First-principles data

V2O2(OH)3 (space group Cm, No. 8) by DFT-HSE06 => computed band gap 2.31 eV